Task: estimate the LDA result for ScMo2Cr (P2/m).
Answer: density of states within about 0.2 eV of the Fermi energy 1.042 states/eV per atom and Fermi-surface average of vF 3.616 10⁵ m/s

Task: estimate the PBE+D3 result for a 2D sheet of germanium(IV) selenide (remark: doubtful).
Answer: density of states within about 0.2 eV of the Fermi energy 0.281 states/eV per atom